Calculated properties

## GeSe2 in I-42d, Li at the Ge position, 1 in 10
HSE06 results
theoretical widest gap near the Fermi level: 1.603 eV
theoretical gap between filled and empty levels: 0.000 eV
net spin moment of the cell: 3 μB
largest spin moment on one atom: 0.371 μB
measured: undoped GeSe2 (amorphous): optical gap 2.2 eV (optical absorption)

## CdCl6Cs2Sr in Fm-3m
HSE06 results
theoretical widest gap near the Fermi level: 5.663 eV
theoretical gap between filled and empty levels: 5.663 eV